1. sphalerite-type CdSe, (110) face, 6.5 Å film: PBEsol specific surface energy 0.37 J/m2
2. Ga2Zr3 [P4/mbm], (100) face, 11.0 Å film: PBE specific surface energy 1.98 J/m2
3. Ti3Zr2HfN6 [C2/m], (100) face, 9.3 Å film: PBEsol specific surface energy 2.74 J/m2
4. MnSb [P63/mmc], (11-20) face, 4.0 Å film: PBEsol specific surface energy 0.93 J/m2
5. RuWO4 [P-421m], (100) face, 4.8 Å film: PBEsol specific surface energy 1.46 J/m2
6. MgGeN2 [P3m1], (11-20) face, 9.6 Å film: PET-MAD-S 1.6 (machine-learned potential) specific surface energy 1.25 J/m2
7. Cu2InAl3 [Fmm2], (110) surface, 4.3 Å film: WC (remark: doubtful: it includes the strain energy of another functional's geometry) specific surface energy 1.22 J/m2
8. CdAs2O6 [P-31m], (11-20) face, 9.8 Å film: PBE (remark: doubtful: it includes the strain energy of another functional's geometry) specific surface energy 0.93 J/m2
9. β-AlCo, (110) face, 12.1 Å film: EAM (force field) specific surface energy 2.84 J/m2
10. TaMoN2 [P-3m1], (10-10) surface, 5.0 Å film: SevenNet-l3i5 (machine-learned potential) specific surface energy 1.46 J/m2
11. TlSe [P63/mmc], (10-10) face, 9.0 Å film: PBE specific surface energy 0.12 J/m2
12. SnSeS [Imma], (110) surface, 5.3 Å film: revPBE+D3(BJ) (remark: doubtful: it includes the strain energy of another functional's geometry) specific surface energy 0.59 J/m2
13. B19 IrW [Pmma], (001) face, 14.6 Å film: PBEsol (remark: doubtful: it includes the strain energy of another functional's geometry) specific surface energy 2.84 J/m2
14. AlBN2 [P3m1], (11-20) face, 4.3 Å film: LAK (remark: doubtful: it includes the strain energy of another functional's geometry) specific surface energy 1.54 J/m2
15. ZrHfN2 [P4/mmm], (110) face, 4.6 Å film: LDA (VWN) (remark: doubtful: it includes the strain energy of another functional's geometry) specific surface energy 1.92 J/m2
16. NbTiZrN3 [Imm2], (010) face, 6.6 Å film: PBEsol specific surface energy 1.52 J/m2
17. NiCoGeSi [Pmc21], (010) face, 5.9 Å film: PBE specific surface energy 1.94 J/m2
18. Zn4HgS5 [R3m], (11-20) face, 3.8 Å film: SevenNet-0 (machine-learned potential) specific surface energy 0.26 J/m2
19. AuLi3S2 [Ibam], (010) face, 5.6 Å film: PBE (remark: doubtful: it includes the strain energy of another functional's geometry) specific surface energy 0.52 J/m2
20. KCsBr2 [R-3m], (11-20) face, 5.0 Å film: PW91 (remark: doubtful: it includes the strain energy of another functional's geometry) specific surface energy 0.15 J/m2
21. VTi2N3 [I4/mmm], (110) face, 8.3 Å film: r²SCAN+rVV10 (remark: doubtful: it includes the strain energy of another functional's geometry) specific surface energy 1.69 J/m2
22. MoTi [Cmmm], (100) face, 6.4 Å film: PBE specific surface energy 2.50 J/m2
23. α-ZrSi [Pnma], (100) surface, 3.5 Å film: PET-MAD-S 1.6 (machine-learned potential) specific surface energy 2.45 J/m2
24. antifluorite Na2Te, (111) face, 16.4 Å film: r²SCAN (remark: doubtful: it includes the strain energy of another functional's geometry) specific surface energy 0.21 J/m2
25. TiWAl4 [Amm2], (010) surface, 9.6 Å film: r²SCAN+SOC (remark: doubtful: it includes the strain energy of another functional's geometry) specific surface energy 1.88 J/m2
26. AlIn2Sc2N5 [Imm2], (010) face, 9.1 Å film: SevenNet-0 (machine-learned potential) specific surface energy 0.66 J/m2
27. rocksalt YSb, (110) face, 13.0 Å film: PET-OMat-S (machine-learned potential) specific surface energy 1.00 J/m2
28. PtVSi [F-43m], (110) face, 8.1 Å film: LDA (remark: doubtful: it includes the strain energy of another functional's geometry) specific surface energy 2.20 J/m2
29. alpha-quartz SiO2 [P3121], (0001) face, 9.1 Å film: LDA (remark: doubtful: it includes the strain energy of another functional's geometry) specific surface energy 2.54 J/m2; vs experimental value: SiO2 (quartz, P3121): mean surface energy = 0.78 J/m² (powder)
30. AlN, (10-10) face, 16.2 Å film: revPBE+D3(BJ) (remark: doubtful: it includes the strain energy of another functional's geometry) specific surface energy 2.85 J/m2
31. NiTiSi4 [R-3m], (11-20) face, 7.3 Å film: LDA specific surface energy 1.78 J/m2
32. AlMoB MAB phase, (001) face, 7.7 Å film: PBEsol specific surface energy 3.07 J/m2